{"compound": "NiBr2", "system": "sheet, two layers, parallel, Br over Ni", "method": "PBE", "largest spin moment on one atom [μB]": 1.406}